Computed values

| crystal | symmetry | system | functional | calculated bandgap [eV] |
|---|---|---|---|---|
| Sc3TiPd4 | I4/mmm, no. 139 | - | DFT-LDA | 0.00 |
| ZrPd6Ga | Cmmm, no. 65 | atomic ordering with Cmmm symmetry | HSE06 hybrid DFT | 0.00 |